Computed values

crystal  symmetry  system  theory  remark  result
CdZnSb4  F222  -  r2SCAN meta-GGA  -  computed Eg (direct) 0.301 eV
Ge₂SeTe  -  sheet, in-plane εxx = εyy = +3%  r2SCAN+rVV10  -  computed Eg (direct) 1.019 eV
Ti₂ZrHfO₈  Pmm2  -  GGA-PBEsol  -  ΔHf -3.22 eV per atom
AlGa₂ScO₆  R3  -  DFT-LDA  -  computed Eg (direct) 3.853 eV
SnCuAg₂  P3m1  under 7.5 GPa  r2SCAN+rVV10  doubtful  ⟨vF⟩ 9.707 10⁵ m/s
ZrHfPb₂O₆  P4/mmm  -  GGA-PBE  -  computed energy gap 2.41 eV
PbZrBa₂O₆  P4/mmm  -3% isotropic strain within the (001) plane  GGA-PBE  -  average in-plane normal stress (+ tensile, − compressive) -9.623 GPa
CoBaO₂  P3₁21  -  PBE+U  -  magnetic moment 0.00 μB per atom
V₂Ti₅C₂N₅  R3m  -1.5% isotropic strain within the (0001) plane  GGA-PBE  -  a-axis lattice constant 2.952 angstrom; c-axis length 51.73 angstrom; mass density 5.555 g/cc; average nearest-neighbor distance 2.091 angstrom; shortest N–neighbor distance in the first coordination shell 2.078 angstrom; longest N–neighbour distance in the first coordination sphere 2.142 angstrom
Ag₃LiCl₄  P-43m  -1% isotropic strain within the (001) plane  GGA-PBE  -  computed Eg (direct) 1.949 eV
ZnMn  Pm-3m  -  GGA-PBE  -  magnetic moment 1.68 μB per atom
Zr₄GeO₁₀  Immm  -  SevenNet-l3i5 (machine-learned potential)  -  frequency of the lowest Γ-point optical mode (negative values denote imaginary frequencies) -274.5 cm-1
HfZr2TiO8  C222  -2% biaxial strain in the (001) plane  PET-OMat-S (machine-learned potential)  -  E_strain 6.346 meV per atom; average in-plane normal stress (+ tensile, − compressive) -3.689 GPa
Mo₂WTaAs₄  Pmm2  -  GGA-PBE  -  electronic density of states near the Fermi level (within about 0.2 eV) 0.530 states/eV per atom
Bi2ScAlO6  R3  -  RPBE  -  me* 0.56 m₀
hcp Ir  -  under 10 GPa  GGA-PBEsol  without LO-TO splitting  highest optical phonon frequency at Γ 228 cm-1